Calculated properties

Task: estimate the PBEsol result for La$_{3}$GeS$_{2}$ (P$\bar{3}$m1).
Answer: lowest optical phonon at the zone centre (negative if imaginary) 82.01 cm⁻¹

Task: estimate the rVV10 result for lithium hafnium chloride (R$\bar{3}$).
Answer: lowest optical phonon at the zone centre (negative if imaginary) 82.66 cm⁻¹

Task: estimate the PET-MAD-S 1.6 (machine-learned potential) result for Cs2PoAt6 (Fm-3m).
Answer: lowest optical phonon at the zone centre (negative if imaginary) 24.72 cm⁻¹

Q: What does r²SCAN give for intermetallic Mo$_{2}$Ru$_{3}$Ni (P$\bar{6}$m2) (remark: doubtful)?
A: The lowest optical phonon at the zone centre (negative if imaginary) is 64.05 cm⁻¹.

Q: What does PBEsol give for YPt3As (I4mm)?
A: The lowest optical phonon at the zone centre (negative if imaginary) is 91.01 cm⁻¹.

Task: estimate the PBEsol result for cobalt gallium germanide (CoGaGe) (F$\bar{4}$3m).
Answer: lowest optical phonon at the zone centre (negative if imaginary) 184.8 cm⁻¹

Task: estimate the PBEsol result for intermetallic V$_{4}$Rh (C2/m).
Answer: lowest optical phonon at the zone centre (negative if imaginary) 146.7 cm⁻¹

Task: estimate the PBEsol result for LiFrPo (P4/nmm).
Answer: lowest optical phonon at the zone centre (negative if imaginary) 35.51 cm⁻¹

Q: What does PBEsol give for Y$_{3}$As$_{2}$Bi (P$\bar{3}$m1)?
A: The lowest optical phonon at the zone centre (negative if imaginary) is 83.68 cm⁻¹.

Task: estimate the PBEsol result for Fr2GeAs2 (Ibam).
Answer: lowest optical phonon at the zone centre (negative if imaginary) 29.74 cm⁻¹

Task: estimate the MACE-MPA-0 (machine-learned potential) result for Zr2Ti3Si4 (P21/c).
Answer: lowest optical phonon at the zone centre (negative if imaginary) 134.8 cm⁻¹

Task: estimate the PBEsol result for intermetallic ZrTa$_{5}$Nb$_{4}$ (P4/mmm).
Answer: lowest optical phonon at the zone centre (negative if imaginary) 34.38 cm⁻¹

Q: What does MACE-MPA-0 (machine-learned potential) give for intermetallic SrPt$_{4}$Ga$_{2}$ (P4$_{2}$/mnm)?
A: The lowest optical phonon at the zone centre (negative if imaginary) is 59.03 cm⁻¹.

Q: What does SevenNet-l3i5+D3(BJ) (machine-learned potential) give for strontium tin iodide (Sr$_{2}$SnI$_{6}$) (C2/m)?
A: The lowest optical phonon at the zone centre (negative if imaginary) is 20.50 cm⁻¹.

Task: estimate the MACE-MPA-0 (machine-learned potential) result for calcium oxide (CaO$_{3}$) (Aea2).
Answer: lowest optical phonon at the zone centre (negative if imaginary) 124.5 cm⁻¹

Q: What does MACE-MPA-0 (machine-learned potential) give for SrCa3Zn (Cm)?
A: The lowest optical phonon at the zone centre (negative if imaginary) is 38.21 cm⁻¹.